[RPBE ΔSCF on r²SCAN+rVV10 geometries] pristine W(110), surface W atom (bonded to 10 W, and to C and O of the adsorbate; 0.1 Å above the adsorbate-free surface's top heavy atom) beside the adsorbed product of the step Cu(acac)2 → Cu(acac)* + acac*, coverage 0.88 per nm² (remark: its lab check passed, but had no case like this; the product may have lower forms): BE(W 4f7/2) relative to the Fermi edge with single-line experimental calibration = 31.42 eV, W 4f7/2 binding energy shift relative to the substrate peak = 0.03 eV
[rev-vdW-DF2] detachment of CH₃ from surface-bound Hf(CH₃), with both CH₃ and Hf staying adsorbed, on Hf/N-terminated HfN(100) (remark: this method missed its lab check): activation energy from the adsorbed reactant = 1.11 eV
[PBEsol] Q³ α-cristobalite SiO₂(101) surface (4.9 SiOH nm⁻²), band of the Si-O stretch of OH bonded to Si (mixed with the bend of OH bonded to Si; motion of the slab's own bonds; 6 modes per cell) at the reacting site before the step O-H* + HfCp(NMe2)3 → O-Hf(C5H5)(NMe2)2* + HNMe2, 1.6 nm² cell: mean bond length ⟨r⟩ of the stretching bonds = 1.641 Å
[r²SCAN+rVV10] As₂Se₃ with an amorphous structure, reaction As-Se + HCl → As-Cl + H-Se of one molecule with one As-Se bond, at one 2.43 Å bond picked for a low transition state and for a low product, with the attacked As bonded to 3 Se, and the leaving Se to 2 As at an angle of 88° to the bond, at the transition state (remark: a learned potential made the glass; the highest of 2 saddles; a higher saddle may lie on the way): imaginary vibrational frequency with the remaining glass atoms frozen = 301 cm⁻¹, separation between the As under attack and the departing Se = 2.57 Å, As···Cl separation of the attacked centre and the guest molecule's Cl = 3.20 Å, separation between the incoming molecule's Cl and the transferred H = 2.03 Å, Se···H distance (leaving atom to transferred atom) = 1.54 Å
[DD-r²SCAN] h-BN [P63/mmc], interstitial H, net spin 0 μB at charge +1 and 1 μB at charge 0 (remark: one charge is never the lowest (negative U); such values missed their lab check): lattice relaxation energy in charge state +1, starting from the relaxed structure of charge state 0 = 3.38 eV, S_HR in charge state +1, from the geometry of charge state 0 = 17, energy of the effective phonon mode at charge +1, 1D configuration coordinate for the +1/0 transition = 205 meV, lattice relaxation energy in charge state 0, starting from the relaxed structure of charge state +1 = 1.52 eV, S_HR in charge state 0, from the geometry of charge state +1 = 22, energy of the effective phonon mode at charge 0, 1D configuration coordinate for the +1/0 transition = 65 meV
[B3LYP-D4/C-PCM] the second transition state in the aqueous cleavage of the Si-N bond of Si(NH2)3-NH2 (a cluster model of silicon nitride) by water, 2 further explicit waters, in pure water, associative path; at this point: Si-N breaks: length of the Si–N bond to the leaving group = 2.570 Å, abs(ν_imag) = 120 cm⁻¹
[PBEsol] tin cluster containing 6 atoms, supported on iridium(111), unreacted with the surface (remark: the same calculation in r2SCAN+rVV10 missed its lab check; a larger cell may hold a lower, longer shape): E(heaped or upright) − E(flat-lying) = 1.96 eV
[r²SCAN+rVV10] β-Si₃N₄(0001) with 6.0 NH₂/nm² and 6.0 NH/nm², band of the N-H stretch of weakly hydrogen-bonded NH2 bonded to Si (one mode per cell) at the reacting site after the step N-H* + HfI4 → N-HfI3* + HI, 1.5 nm² cell (remark: such values missed their lab check in r2SCAN+rVV10; the product may have lower forms): harmonic frequency = 3431 cm⁻¹, harmonic freq. (deuterated, H → D) = 2490 cm⁻¹
[binary-encounter-Bethe (BEB) theory on G0W0 levels//ωB97X-D3(BJ)] gaseous POI2, name: diiodooxophosphorus (remark: not checked against measurements): energy of the electron-impact ionisation cross-section maximum = 62 eV
[DD-PBE0 on HSE06 geometries] 3C-SiC [#216], complex of a C-site vacancy and B on the C site (VC–BC), 3C polytype, charge 0, spin 1/2, about Cs symmetry, nucleus: C with 4 Si at 1.86 to 1.89 Å, 3.72 Å from the atom with the most spin, mean of 2 alike: A_iso(¹³C) = 14.8 MHz, ¹³C anisotropic hyperfine parameter b (A∥ = a + 2b) = 2.78 MHz, Voronoi spin population of the atom = 0.028 electrons
[r²SCAN+rVV10] bilayer of GaSe-type GaInS2 (S-Ga-In-S from the bottom) on ZrS2 with its upper layer shifted 7/12 of the cell's long diagonal from AbC CaaC stacking, sites lettered from the bottom, anions in capitals, strained to a common lattice, AbC AbbA is at 1/3 (remark: not checked against measurements): energy relative to AbC AbbA stacking = 17.72 meV per unit cell, interlayer distance between facing atomic planes = 3.179 Å, Δφ (electrostatic potential in vacuum, above minus below) = -389.3 mV
[r2SCAN] sandwich of non-crystalline SiO₂ between ruthenium (0001) slabs enriched in oxygen by 1.1 atoms per nm², Si atom (bonded to 3 O at 1.63 to 1.68 Å and 1 N at 1.65 Å; bonded to the added N; 4.6 Å into the amorphous SiO2 from the electrode's outer plane) at N on O's site (4.4 Å into the amorphous SiO2 from the electrode's outer plane) in a stack (remark: one small model of the interface): Bader charge on Si in the ground state = 3.32 e, number of screening electrons drawn onto the core-hole atom in states within roughly 1 eV of the Fermi energy = -0.07